TiB2 (titanium diboride) in No. 191, C in an interstitial position (C_i), under 1 bar each of CH4 and H2, if no compound forms by DFT-r2SCAN (remark: not checked against measurements) → log₁₀ solubility of C (C/host atomic ratio) at 100 °C -91.9, log₁₀ solubility of C (C/host atomic ratio) at 400 °C -48.4, log₁₀ solubility of C (C/host atomic ratio) at 800 °C -28.0
ZrSi2 (zirconium disilicide) in No. 63, C in an interstitial position (C_i), under 1 bar each of CH4 and H2, if no compound forms by DFT-r2SCAN (remark: not checked against measurements) → log₁₀ solubility of C (C/host atomic ratio) at 100 °C -44.3, log₁₀ solubility of C (C/host atomic ratio) at 400 °C -22.4, log₁₀ solubility of C (C/host atomic ratio) at 800 °C -12.0